With DFT (r2SCAN), we obtain for Cr3Ni in Pm-3n an electrons per atom (filled shells, Cr 3d) of 5.1, a band centre from the Fermi level (filled shells, Cr 3d) of -2.27 eV, an electrons per atom (filled shells, Ni 3d) of 8.8 and a band centre from the Fermi level (filled shells, Ni 3d) of -2.29 eV.
With DFT (r2SCAN), we obtain for Ag3ZnGa3 in P63/m an electrons per atom (filled shells, Ag 4d) of 9.8, a band centre from the Fermi level (filled shells, Ag 4d) of -5.44 eV, an electrons per atom (filled shells, Zn 3d) of 10, a band centre from the Fermi level (filled shells, Zn 3d) of -7.93 eV, an electrons per atom (filled shells, Ga 4s) of 1.3 and a band centre from the Fermi level (filled shells, Ga 4s) of -6.07 eV.
With r2SCAN+rVV10, we obtain for Rb3PaU2Te6 in C2/m an electrons per atom (filled shells, U 5f) of 3.1, a band centre from the Fermi level (filled shells, U 5f) of -0.92 eV, an electrons per atom (filled shells, Te 5s) of 1.7, a band centre from the Fermi level (filled shells, Te 5s) of -11.55 eV, an electrons per atom (filled shells, Te 5p) of 4.6 and a band centre from the Fermi level (filled shells, Te 5p) of -3.23 eV.
With DFT (r2SCAN), we obtain for La4IrPd2 in C2/m an electrons per atom (filled shells, La 5d) of 2.0, a band centre from the Fermi level (filled shells, La 5d) of -2.14 eV, an electrons per atom (filled shells, La 4f) of 0.2, a band centre from the Fermi level (filled shells, La 4f) of -2.30 eV, an electrons per atom (filled shells, Ir 5d) of 8.0 and a band centre from the Fermi level (filled shells, Ir 5d) of -2.88 eV.
Calculations on SrRh2GaGe in P4/nmm with DFT (r2SCAN) yield an electrons per atom (filled shells, Ge 4s) of 1.5, a band centre from the Fermi level (filled shells, Ge 4s) of -9.30 eV, an electrons per atom (filled shells, Ge 4p) of 2.9 and a band centre from the Fermi level (filled shells, Ge 4p) of -3.50 eV.
Calculations on MgGeIrO6 in P-31c with DFT (r2SCAN) yield an electrons per atom (filled shells, Ge 4s) of 0.6, a band centre from the valence band top (filled shells, Ge 4s) of -7.73 eV, an electrons per atom (filled shells, Ge 4p) of 0.9, a band centre from the valence band top (filled shells, Ge 4p) of -5.30 eV, an electrons per atom (filled shells, Ir 5d) of 6.1 and a band centre from the valence band top (filled shells, Ir 5d) of -4.77 eV.
With DFT (r2SCAN), we obtain for Er2Ni3Si5 in Ibam an electrons per atom (filled shells, Er 5d) of 2.5, a band centre from the Fermi level (filled shells, Er 5d) of -3.47 eV, an electrons per atom (filled shells, Ni 3d) of 8.9, a band centre from the Fermi level (filled shells, Ni 3d) of -2.93 eV, an electrons per atom (filled shells, Si 3p) of 2.9 and a band centre from the Fermi level (filled shells, Si 3p) of -4.41 eV.
Calculations on Y3Rh2PtZn3 in P-62m with DFT (r2SCAN) yield an electrons per atom (filled shells, Zn 3d) of 10 and a band centre from the Fermi level (filled shells, Zn 3d) of -7.29 eV.
Calculations on Y3IrPd2Al3 in P-62m with DFT (r2SCAN) yield an electrons per atom (filled shells, Al 3p) of 2.2 and a band centre from the Fermi level (filled shells, Al 3p) of -2.84 eV.
Calculations on Sc5Zr5Ge6 in Amm2 with DFT (r2SCAN) yield an electrons per atom (filled shells, Sc 3d) of 1.9, a band centre from the Fermi level (filled shells, Sc 3d) of -1.86 eV, an electrons per atom (filled shells, Zr 4d) of 3.0, a band centre from the Fermi level (filled shells, Zr 4d) of -1.82 eV, an electrons per atom (filled shells, Ge 4s) of 1.4 and a band centre from the Fermi level (filled shells, Ge 4s) of -8.88 eV.
Calculations on Cu2NiPaO6 in C2/c with r2SCAN+U yield an electrons per atom (filled shells, Cu 3d) of 9.2, a band centre from the valence band top (filled shells, Cu 3d) of -3.55 eV, an electrons per atom (filled shells, Ni 3d) of 8.1, a band centre from the valence band top (filled shells, Ni 3d) of -3.37 eV, an electrons per atom (filled shells, Pa 6d) of 1.5 and a band centre from the valence band top (filled shells, Pa 6d) of -4.14 eV.
Calculations on Ba3In2Ge3 in Cmcm with DFT (r2SCAN) yield an electrons per atom (filled shells, Ba 5p) of 5.9, a band centre from the Fermi level (filled shells, Ba 5p) of -14.17 eV, an electrons per atom (filled shells, In 5s) of 1.2, a band centre from the Fermi level (filled shells, In 5s) of -5.91 eV, an electrons per atom (filled shells, In 5p) of 2.2 and a band centre from the Fermi level (filled shells, In 5p) of -3.57 eV.
Calculations on Sr2CuGa3Al4 in P-4m2 with DFT (r2SCAN) yield an electrons per atom (filled shells, Cu 3d) of 9.7, a band centre from the Fermi level (filled shells, Cu 3d) of -3.18 eV, an electrons per atom (filled shells, Ga 4s) of 1.1, a band centre from the Fermi level (filled shells, Ga 4s) of -6.81 eV, an electrons per atom (filled shells, Ga 4p) of 2.6 and a band centre from the Fermi level (filled shells, Ga 4p) of -2.91 eV.
With DFT (r2SCAN), we obtain for SrYb2(PO4)2·2H2O in C2/m an electrons per atom (filled shells, Yb 5d) of 0.8, a band centre from the Fermi level (filled shells, Yb 5d) of -7.83 eV, an electrons per atom (filled shells, Yb 4f) of 13.7, a band centre from the Fermi level (filled shells, Yb 4f) of -0.16 eV, an electrons per atom (filled shells, H 1s) of 0.2 and a band centre from the Fermi level (filled shells, H 1s) of -11.00 eV.
With DFT (r2SCAN), we obtain for CaYRu2Si2 in P4mm an electrons per atom (filled shells, Y 4d) of 2.0, a band centre from the Fermi level (filled shells, Y 4d) of -2.45 eV, an electrons per atom (filled shells, Ru 4d) of 7.6, a band centre from the Fermi level (filled shells, Ru 4d) of -2.63 eV, an electrons per atom (filled shells, Si 3p) of 3.0 and a band centre from the Fermi level (filled shells, Si 3p) of -3.28 eV.
Calculations on NaTlI2 in R-3m with r2SCAN+rVV10 yield an electrons per atom (filled shells, Tl 6s) of 2.0, a band centre from the valence band top (filled shells, Tl 6s) of -4.21 eV, an electrons per atom (filled shells, Tl 6p) of 0.9, an electrons per atom (filled shells, I 5p) of 5.5 and a band centre from the valence band top (filled shells, I 5p) of -1.72 eV.
With DFT (r2SCAN), we obtain for Mg2Ru2Ge in P4/mbm an electrons per atom (filled shells, Ru 4d) of 7.8, a band centre from the Fermi level (filled shells, Ru 4d) of -2.21 eV, an electrons per atom (filled shells, Ge 4s) of 1.4, a band centre from the Fermi level (filled shells, Ge 4s) of -9.31 eV, an electrons per atom (filled shells, Ge 4p) of 3.0 and a band centre from the Fermi level (filled shells, Ge 4p) of -3.69 eV.
Calculations on Sr2RhZn5 in I4mm with DFT (r2SCAN) yield an electrons per atom (filled shells, Rh 4d) of 8.9, a band centre from the Fermi level (filled shells, Rh 4d) of -2.27 eV, an electrons per atom (filled shells, Zn 3d) of 10 and a band centre from the Fermi level (filled shells, Zn 3d) of -7.37 eV.
Calculations on NaLaScNbO6 in C2/m with DFT (r2SCAN) yield an electrons per atom (filled shells, Nb 4d) of 2.5, a band centre from the valence band top (filled shells, Nb 4d) of -3.48 eV, an electrons per atom (filled shells, O 2p) of 4.9 and a band centre from the valence band top (filled shells, O 2p) of -1.88 eV.
Calculations on AgCrPuO6 in P-31c with r2SCAN+U yield an electrons per atom (filled shells, Pu 5f) of 4.7, a band centre from the Fermi level (filled shells, Pu 5f) of -2.84 eV, an electrons per atom (filled shells, O 2p) of 4.6 and a band centre from the Fermi level (filled shells, O 2p) of -3.72 eV.
Calculations on LiSr2OsN4 in P21/m with DFT (r2SCAN) yield an electrons per atom (filled shells, Os 5d) of 5.2, a band centre from the valence band top (filled shells, Os 5d) of -6.69 eV, an electrons per atom (filled shells, N 2p) of 4.3 and a band centre from the valence band top (filled shells, N 2p) of -4.31 eV.
With DFT (r2SCAN), we obtain for Ba5SiO4Cl6 in C2/c an electrons per atom (filled shells, Ba 5p) of 5.9, a band centre from the valence band top (filled shells, Ba 5p) of -10.67 eV, an electrons per atom (filled shells, Si 3p) of 0.9, a band centre from the valence band top (filled shells, Si 3p) of -2.98 eV, an electrons per atom (filled shells, O 2p) of 5.3 and a band centre from the valence band top (filled shells, O 2p) of -1.43 eV.
With r2SCAN+U, we obtain for Sr2PbNiO5 in Cmc21 an electrons per atom (filled shells, Pb 6s) of 1.0, a band centre from the valence band top (filled shells, Pb 6s) of -7.60 eV, an electrons per atom (filled shells, Pb 6p) of 0.9, a band centre from the valence band top (filled shells, Pb 6p) of -3.94 eV, an electrons per atom (filled shells, Ni 3d) of 8.2 and a band centre from the valence band top (filled shells, Ni 3d) of -3.25 eV.
With r2SCAN+U, we obtain for AgBiCu2F8 in I422 an electrons per atom (filled shells, Ag 4d) of 9.9, a band centre from the valence band top (filled shells, Ag 4d) of -0.24 eV, an electrons per atom (filled shells, Bi 6s) of 1.9, a band centre from the valence band top (filled shells, Bi 6s) of -8.22 eV, an electrons per atom (filled shells, Bi 6p) of 0.9 and a band centre from the valence band top (filled shells, Bi 6p) of -5.32 eV.
With DFT (r2SCAN), we obtain for ordered BaZn2Sn0.5Si1.5 in P4mm an electrons per atom (filled shells, Sn 5p) of 3.8, a band centre from the Fermi level (filled shells, Sn 5p) of -2.80 eV, an electrons per atom (filled shells, Si 3p) of 3.8 and a band centre from the Fermi level (filled shells, Si 3p) of -2.97 eV.
With r2SCAN+rVV10, we obtain for HfF4·3H2O in P21/c an electrons per atom (filled shells, F 2p) of 5.6 and a band centre from the valence band top (filled shells, F 2p) of -2.26 eV.
Calculations on LaCu(SO4)2 in P-3m1 with DFT (r2SCAN) yield an electrons per atom (filled shells, La 5d) of 1.0, a band centre from the valence band top (filled shells, La 5d) of -6.91 eV, an electrons per atom (filled shells, La 4f) of 0.2, a band centre from the valence band top (filled shells, La 4f) of -5.40 eV, an electrons per atom (filled shells, Cu 3d) of 9.9 and a band centre from the valence band top (filled shells, Cu 3d) of -0.37 eV.
Calculations on Mg4GaBi2 in P1 with DFT (r2SCAN) yield an electrons per atom (filled shells, Ga 4s) of 1.6, a band centre from the Fermi level (filled shells, Ga 4s) of -6.36 eV, an electrons per atom (filled shells, Ga 4p) of 3.5, a band centre from the Fermi level (filled shells, Ga 4p) of -2.40 eV, an electrons per atom (filled shells, Bi 6s) of 1.9 and a band centre from the Fermi level (filled shells, Bi 6s) of -11.12 eV.
Calculations on Ba7La in Fm-3m with DFT (r2SCAN) yield an electrons per atom (filled shells, Ba 5p) of 6.0, a band centre from the Fermi level (filled shells, Ba 5p) of -14.53 eV, an electrons per atom (filled shells, La 5d) of 2.5, a band centre from the Fermi level (filled shells, La 5d) of -0.53 eV, an electrons per atom (filled shells, La 4f) of 0.1 and a band centre from the Fermi level (filled shells, La 4f) of -0.38 eV.
Calculations on LaAgAsO in P4/nmm with DFT (r2SCAN) yield an electrons per atom (filled shells, La 5d) of 1.4, a band centre from the Fermi level (filled shells, La 5d) of -3.60 eV, an electrons per atom (filled shells, La 4f) of 0.2, a band centre from the Fermi level (filled shells, La 4f) of -2.65 eV, an electrons per atom (filled shells, Ag 4d) of 9.8 and a band centre from the Fermi level (filled shells, Ag 4d) of -4.56 eV.
With r2SCAN+rVV10, we obtain for C10H8ClN3O4 in P-1 an electrons per atom (filled shells, N 2p) of 2.7, a band centre from the valence band top (filled shells, N 2p) of -5.70 eV, an electrons per atom (filled shells, Cl 3p) of 5.0 and a band centre from the valence band top (filled shells, Cl 3p) of -4.03 eV.
With DFT (r2SCAN), we obtain for Mn2Pd8Al in C2/m an electrons per atom (filled shells, Mn 3d) of 5.4, a band centre from the Fermi level (filled shells, Mn 3d) of -3.20 eV, an electrons per atom (filled shells, Pd 4d) of 9.4, a band centre from the Fermi level (filled shells, Pd 4d) of -2.80 eV, an electrons per atom (filled shells, Al 3p) of 2.0 and a band centre from the Fermi level (filled shells, Al 3p) of -3.86 eV.